With PBE+D3, we obtain for Bi8TeSe5 in P2/m (remark: doubtful: it includes the strain energy of another functional's geometry) an energy of mixing from Bi4Te3 and Bi4Se3 in the R-3m structure of 12.40 meV/atom.